DFT results

Within r²SCAN+rVV10, GeISbTe2 (#166) is found to have a bulk modulus of 27 GPa.
KSr2YPtZn3 (Cm) was studied in r²SCAN+rVV10, where its formation energy per atom equals -0.5 eV atom⁻¹.
AsCd2I3K2 (#115) was studied in r²SCAN+rVV10, where its formation energy per atom equals -1.0 eV atom⁻¹.
BeThPO4N (P21/c) (ion: Cu, by: interstitial, directions: 1) was studied in a search for hops corrected in HSE06 (with a learned potential, which alone relaxed some or all structures), where its copper interstitial migration energy along the most favorable pathway (HSE06) equals 3.51 eV.
Within r²SCAN+rVV10, a CsNO3(100) slab (#62) is found to have a surface energy per unit area of 0.2 J/m^2.
Within r2SCAN, Fe3Co2B3 (I-42m) is found to have a largest atomic magnetic moment of 2.40 μ_B, a J_s of 1.55 T, a Fermi-level spin polarization magnitude of 43 % and an energy by which FM order is favored over the best competing order of 19 meV per magnetic atom.
Y3Ni13Ru2 (Cmmm) was studied in r2SCAN, where its density equals 8.23 g cm⁻³, its energy relative to the most stable decomposition products equals 38 meV/atom, its cohesive energy per atom equals 4.98 eV atom⁻¹ and its Fermi-level density of states equals 0.82 per eV per atom.
Within r²SCAN+rVV10, a Br6GdIn(111) slab (#5) is found to have a surface energy per unit area of 0.2 J/m^2.
Br2Cl2GeMg2Se (#156) was studied in r2SCAN, where its magnetic moment per atom equals 0.0 Bohr magnetons per atom.
Mg9MnO10 (Cmmm) was studied in r²SCAN+U, where its mean atomic volume equals 10 Å³ per atom.
arsenolite (As4O6) (#227) was studied in r2SCAN, where its clamped-ion permittivity ε_∞ computed with the r2SCAN functional equals 3.22.
Within r²SCAN+rVV10, In31MoS8Se40 (#1) is found to have a mean atomic volume of 25 Å³ per atom.